First-principles data

Calculations on IrCo₃ (space group P6̄m2, hexagonal) with DFT-PBEsol yield a DOS near E_F (about ±0.4 eV) of 1.163 states/eV per atom, a spin polarization P close to the Fermi level of -13.74 % and a maximum local spin moment of 1.724 Bohr magnetons.
Calculations on a Se(P) center (next to 6 Os and 3 Zr) in ZrOsP (space group P31m, trigonal) (substituted fraction x = 1/9) with RPBE (remark: doubtful: the average over energy may be far from the value at the Fermi level itself, and can even change the other way) yield a DOS near E_F (about ±0.4 eV) of 0.456 states/eV per atom.